{"formula": "Y₄As₃", "sg": "I4̄3d", "xc": "revTPSS", "volume [Å³/atom]": 23}
{"formula": "ZnCs₄P₂", "sg": "R3̄m", "xc": "r2SCAN", "volume [Å³/atom]": 43}